Simulation summary

Crystal; Symmetry; System; Method; Remark; Change in relaxed ideal work of fracture per Pt atom (energy at the new surface minus that in the bulk, negative if embrittling) [eV]; Relaxed (W_sep − W_sep,pure)/W_sep,pure [%]
molybdenum (Mo); #229; (100) cleavage with Pt replacing Mo atoms at the fracture plane, Pt coverage 2.52 atoms nm⁻² or 1 per 4 primitive 1×1 cells, no net cell charge, cleavage through a 1.58 Å interlayer gap; RPBE on rescaled r2SCAN geometries; "the same calculation in r2SCAN missed its lab check; may be of another magnetic state"; -2.18; -14.5